Computed values

crystal & system & functional & remark & potential energy relative to the slab at rest and the projectile at infinity [eV] \\
\hline
Si(100)-(2×1), with one Br on each dimer atom & one impact of a neutral 25 eV Xe atom, incident along the normal, aimed at a point 0.1 Å from the highest Si atom, on a line that passes 0.77 Å from Br 2.1 Å above the top and 0.10 Å from Si at the top, slab at 0 K, at the moment of the greatest force on the projectile & PBEsol on r²SCAN geometries & not checked against measurements; one trajectory, not a mean & 9.04 \\
restructured model of amorphous Si$_{3}$N$_{4}$ containing NH$_{2}$ and NH & one impact of a neutral 35 eV Ar atom, incident along the normal, aimed at a point 0.1 Å from the highest Si atom, on a line that passes 0.60 Å from H 0.7 Å above the top and 0.66 Å from N at the top, slab at 0 K, at the moment of the greatest force on the projectile & r2SCAN & not checked against measurements; one trajectory, not a mean; a learned potential made the glass & 10.06 \\